Calculated properties

When PbPtPuO6 [P-31c] is calculated with r2SCAN, the electron DOS effective mass is 37 m_0, the effective density of states at the conduction band edge at 300 K is 5.6e+21 cm⁻³, the ΔE to next CB is 0.00 eV, the valence-band density-of-states effective mass is 48 m_0, the NV (300 K) is 8.2e+21 cm⁻³ and the energy separation between the two highest valence bands is 0.00 eV.

We ran r²SCAN+rVV10 on Cl2F2InRb [P4/mmm] and found that its electron DOS effective mass is 0.43 m_0, its effective density of states at the conduction band edge at 300 K is 7.1e+18 cm⁻³, its ΔE to next CB is 2.94 eV, its hole effective mass mp* is 1.4 m_0, its valence-band density-of-states effective mass is 1.8 m_0 and its NV (300 K) is 6e+19 cm⁻³.

We ran r²SCAN+U on Ce2AcUO8 [Pmmm] and found that its electron DOS effective mass is 8.2 m_0, its effective density of states at the conduction band edge at 300 K is 5.9e+20 cm⁻³, its energy separation to the next conduction band of the same spin is 0.00 eV, its hole effective mass mp* is 20 m_0, its valence-band density-of-states effective mass is 11 m_0 and its NV (300 K) is 8.8e+20 cm⁻³.

We ran r2SCAN on AgF6Pd2 [P42/mnm] and found that its electron DOS effective mass is 1.6 m_0, its effective density of states at the conduction band edge at 300 K is 5.3e+19 cm⁻³, its energy separation to the next conduction band of the same spin is 0.00 eV, its hole effective mass mp* is 4.5 m_0, its valence-band density-of-states effective mass is 8.9 m_0 and its NV (300 K) is 6.7e+20 cm⁻³.

We ran r2SCAN on ScSnF7 [P21] and found that its electron DOS effective mass is 1.1 m_0, its effective density of states at the conduction band edge at 300 K is 2.9e+19 cm⁻³, its ΔE to next CB is 0.43 eV, its hole effective mass mp* is 14 m_0, its valence-band density-of-states effective mass is 12 m_0 and its NV (300 K) is 1.1e+21 cm⁻³.

We ran r²SCAN+U on FeIrO6Rb [C2] and found that its electron DOS effective mass is 4.9 m_0, its effective density of states at the conduction band edge at 300 K is 2.7e+20 cm⁻³, its energy separation to the next conduction band of the same spin is 0.04 eV, its spin splitting between the conduction band edges is 0.06 eV, its hole effective mass mp* is 4.2 m_0 and its valence-band density-of-states effective mass is 2.9 m_0.

When Ag2CdGeS4 [Pna21] is calculated with r2SCAN, the electron DOS effective mass is 0.18 m_0, the effective density of states at the conduction band edge at 300 K is 1.8e+18 cm⁻³, the ΔE to next CB is 1.03 eV, the hole effective mass mp* is 1.5 m_0, the valence-band density-of-states effective mass is 2.1 m_0 and the NV (300 K) is 7.8e+19 cm⁻³.

We ran r2SCAN on CSY2 [R-3m] and found that its electron DOS effective mass is 0.57 m_0, its effective density of states at the conduction band edge at 300 K is 1.1e+19 cm⁻³, its ΔE to next CB is 3.85 eV, its hole effective mass mp* is 0.49 m_0, its valence-band density-of-states effective mass is 0.84 m_0 and its NV (300 K) is 1.9e+19 cm⁻³.

We ran r2SCAN on CaP2SrZn [Cmc21] and found that its electron DOS effective mass is 1.3 m_0, its effective density of states at the conduction band edge at 300 K is 3.9e+19 cm⁻³, its ΔE to next CB is 1.03 eV, its hole effective mass mp* is 0.43 m_0, its valence-band density-of-states effective mass is 0.61 m_0 and its NV (300 K) is 1.2e+19 cm⁻³.

We ran r2SCAN on La3Ga4AmO12 [Pm] and found that its electron DOS effective mass is 5.4 m_0, its effective density of states at the conduction band edge at 300 K is 3.2e+20 cm⁻³, its energy separation to the next conduction band of the same spin is 2.90 eV, its spin splitting between the conduction band edges is 2.12 eV, its hole effective mass mp* is 47 m_0 and its valence-band density-of-states effective mass is 10 m_0.

When O6SY2 [I-42m] is calculated with r2SCAN, the electron DOS effective mass is 1.6 m_0, the effective density of states at the conduction band edge at 300 K is 4.9e+19 cm⁻³, the ΔE to next CB is 0.18 eV, the hole effective mass mp* is 3.1 m_0, the valence-band density-of-states effective mass is 13 m_0 and the NV (300 K) is 1.2e+21 cm⁻³.

We ran r2SCAN on RbLi2Cd2F7 [I4/mmm] and found that its electron DOS effective mass is 0.52 m_0, its effective density of states at the conduction band edge at 300 K is 9.5e+18 cm⁻³, its ΔE to next CB is 1.81 eV, its hole effective mass mp* is 1.1 m_0, its valence-band density-of-states effective mass is 3.5 m_0 and its NV (300 K) is 1.7e+20 cm⁻³.